Calculated properties

According to r²SCAN+U, the Bi25FeO40 (110) surface (space group #195) (remark: perhaps lowered by a distortion) has a surface energy σ of 0.55 J m-2.

According to r2SCAN, Ag5In2Cl12 (space group #2) has an enthalpy of formation of -0.91 eV per atom.

According to r2SCAN, the D022 VNi3 (112) surface (spin polarisation off) has a vacuum work function of 5.07 eV.

According to r2SCAN, Ti5Zn2Al (space group I4/mmm) has a shear modulus μ of 66 GPa and a Young's modulus of 166 GPa.

At the r²SCAN, with independent particles level, PrRhIn (space group #189) shows a k (film, λ = 193 nm) of 1.90, a Re(ñ) of the film at 193 nm of 1.39 and a thickness for OD 3 at 193 nm of 58 nm.

At the r2SCAN level, the Ag2HgSiSe4 (120) surface (space group #31) shows a surface energy σ of 0.17 J m-2.

At the r²SCAN, for the best-conducting or the mean polarisation level, half-Heusler MnPtSb shows a lowest plasmon energy ħω_p (highest-conductivity or averaged polarization) of 1.62 eV.

At the Boltzmann equation in r²SCAN+rVV10 level, CuGa3As2Te2 (space group P-4m2) shows a Wigner coherence term as a fraction of the total lattice thermal conductivity at 300 K (r2SCAN, Boltzmann transport) of 0.48 %, a lattice thermal conductivity anisotropy ratio κ_max/κ_min at 300 K (BTE, r2SCAN) of 1.60, a 300 K lattice thermal conductivity (LTC) in the lowest-κ direction from r2SCAN Boltzmann transport calculations of 9.80 W/m-K, an average phonon broadening relative to mode frequency at 300 K from the BTE with the r2SCAN functional of 0.70 %, a mean κ_lat at T = 300 K obtained by solving the phonon Boltzmann equation with r2SCAN force constants of 13.72 W/m-K and an average lattice thermal conductivity at 300 K for a grain size of 20 nm (r2SCAN+rVV10) of 3.17 W/m-K.